{"compound": "GeO8SiSr4", "space_group": "Cmmm, no. 65", "method": "N12", "polycrystalline shear wave velocity [km/s]": 3.857, "θ_D from elastic constants [K]": 552.5}
{"compound": "Sn2SiGe3Se12", "space_group": "P1", "method": "PET-MAD-S 1.6+D3(BJ) (machine-learned potential)", "polycrystalline shear wave velocity [km/s]": 1.729, "θ_D from elastic constants [K]": 188.9}
{"compound": "Co3Ni2Pt", "space_group": "I4_1/amd, no. 141", "method": "DFT (r2SCAN)", "polycrystalline shear wave velocity [km/s]": 3.038, "θ_D from elastic constants [K]": 446.1}
{"compound": "Ti3Co", "space_group": "Imm2", "method": "DFT-PBEsol", "polycrystalline shear wave velocity [km/s]": 2.416, "θ_D from elastic constants [K]": 330.5}
{"compound": "Mn3MoTi2", "space_group": "P4/mmm, no. 123", "method": "DFT-PBEsol", "polycrystalline shear wave velocity [km/s]": 3.481, "θ_D from elastic constants [K]": 496.5}
{"compound": "Hg4SSe3", "space_group": "Cm, no. 8", "method": "MACE-MPA-0 (machine-learned potential)", "polycrystalline shear wave velocity [km/s]": 1.295, "θ_D from elastic constants [K]": 139.6}
{"compound": "As3BaCu3Sr2", "space_group": "R32, no. 155", "method": "hybrid DFT (HSE06)", "polycrystalline shear wave velocity [km/s]": 2.626, "θ_D from elastic constants [K]": 301.5}
{"compound": "Na2TaNbO6", "space_group": "R3", "method": "DFT-PBEsol", "polycrystalline shear wave velocity [km/s]": 3.367, "θ_D from elastic constants [K]": 489.4}
{"compound": "Fe3Mg4Nb4Ni4Ru", "space_group": "P-43m, no. 215", "method": "PET-OMat-S (machine-learned potential)", "polycrystalline shear wave velocity [km/s]": 2.732, "θ_D from elastic constants [K]": 376.2}
{"compound": "Mn3Te4Ti2", "space_group": "Cm, no. 8", "method": "MACE-MPA-0 (machine-learned potential)", "polycrystalline shear wave velocity [km/s]": 1.874, "θ_D from elastic constants [K]": 222.3}
{"compound": "Ag5Ni2Pt", "space_group": "Cmmm, no. 65", "method": "EAM (force field)", "polycrystalline shear wave velocity [km/s]": 1.948, "θ_D from elastic constants [K]": 262.7}
{"compound": "Ge4Hf2O16TiZr", "space_group": "Pmm2, no. 25", "method": "SevenNet-0 (machine-learned potential)", "polycrystalline shear wave velocity [km/s]": 3.767, "θ_D from elastic constants [K]": 561.1}
{"compound": "Y2ScHf3Ir6", "space_group": "Immm", "method": "MACE-MPA-0 (machine-learned potential)", "remark": "doubtful: it relaxed to a cell whose proportions differ from the given one's by over 8%", "polycrystalline shear wave velocity [km/s]": 1.272, "θ_D from elastic constants [K]": 163.0}
{"compound": "BeC4Mg3N8", "space_group": "I222, no. 23", "method": "PET-OMat-S (machine-learned potential)", "polycrystalline shear wave velocity [km/s]": 3.121, "θ_D from elastic constants [K]": 447.0}
{"compound": "TaTi2Cr3P3", "space_group": "Amm2", "method": "DFT (r2SCAN)", "polycrystalline shear wave velocity [km/s]": 4.381, "θ_D from elastic constants [K]": 618.5}
{"compound": "Co8Mn4PbSb3", "space_group": "Pm-3m, no. 221", "method": "SevenNet-0 (machine-learned potential)", "polycrystalline shear wave velocity [km/s]": 1.471, "θ_D from elastic constants [K]": 208.5}
{"compound": "Cu4GePbS4Se2", "space_group": "Cm, no. 8", "method": "PET-OMat-S (machine-learned potential)", "polycrystalline shear wave velocity [km/s]": 2.021, "θ_D from elastic constants [K]": 244.1}
{"compound": "Zn5Hg3Se4Te4", "space_group": "Cm", "method": "Stillinger-Weber (force field)", "polycrystalline shear wave velocity [km/s]": 1.882, "θ_D from elastic constants [K]": 208.4}
{"compound": "Al2SnZn3Zr2", "space_group": "F222, no. 22", "method": "SevenNet-l3i5 (machine-learned potential)", "polycrystalline shear wave velocity [km/s]": 2.248, "θ_D from elastic constants [K]": 288.4}
{"compound": "K4LiAg3Se4", "space_group": "I-42m", "method": "DFT-PBEsol", "polycrystalline shear wave velocity [km/s]": 1.846, "θ_D from elastic constants [K]": 209.9}
{"compound": "Co2Ni3Pt5Cu6", "space_group": "P1", "method": "MACE-MPA-0 (machine-learned potential)", "polycrystalline shear wave velocity [km/s]": 2.221, "θ_D from elastic constants [K]": 315.4}
{"compound": "Y3LuSi4", "space_group": "Cm", "method": "DFT-PBEsol", "polycrystalline shear wave velocity [km/s]": 3.470, "θ_D from elastic constants [K]": 415.9}
{"compound": "Cd2Zn3HgS5Te", "space_group": "P1", "method": "PET-OMat-S (machine-learned potential)", "polycrystalline shear wave velocity [km/s]": 2.095, "θ_D from elastic constants [K]": 240.4}
{"compound": "AlAs2GaIn2P2", "space_group": "C2, no. 5", "method": "DFT-PBEsol", "polycrystalline shear wave velocity [km/s]": 2.793, "θ_D from elastic constants [K]": 321.3}
{"compound": "Al8IrPt2Rh5", "space_group": "Fmmm, no. 69", "method": "PET-OMat-S (machine-learned potential)", "polycrystalline shear wave velocity [km/s]": 2.922, "θ_D from elastic constants [K]": 405.0}
{"compound": "Co2Ni3PtSi6", "space_group": "Pm, no. 6", "method": "PET-OMat-S (machine-learned potential)", "polycrystalline shear wave velocity [km/s]": 3.014, "θ_D from elastic constants [K]": 438.9}
{"compound": "Co2GeSiW", "space_group": "Cmcm, no. 63", "method": "DFT (r2SCAN)", "polycrystalline shear wave velocity [km/s]": 2.370, "θ_D from elastic constants [K]": 341.5}
{"compound": "CaCoNiGe2", "space_group": "I-4m2", "method": "DFT-PBEsol", "polycrystalline shear wave velocity [km/s]": 2.885, "θ_D from elastic constants [K]": 380.7}
{"compound": "AlNb2W5", "space_group": "Pm, no. 6", "method": "DFT-PBEsol", "polycrystalline shear wave velocity [km/s]": 2.579, "θ_D from elastic constants [K]": 341.7}
{"compound": "InIr4O14Y3", "space_group": "R-3m, no. 166", "method": "DFT (r2SCAN)", "polycrystalline shear wave velocity [km/s]": 3.259, "θ_D from elastic constants [K]": 477.3}
{"compound": "Cd6S2SeTe3", "space_group": "Cm, no. 8", "method": "PET-OMat-S (machine-learned potential)", "polycrystalline shear wave velocity [km/s]": 1.641, "θ_D from elastic constants [K]": 173.7}
{"compound": "Ag7AlPd", "space_group": "Imm2, no. 44", "method": "MACE-MPA-0 (machine-learned potential)", "polycrystalline shear wave velocity [km/s]": 1.688, "θ_D from elastic constants [K]": 218.6}